{"formula": "zinc telluride", "case": "Si_{Zn}", "xc": "r2SCAN+rVV10", "Si dopant offset from the lattice site at q = -2 [Å]": 1.11}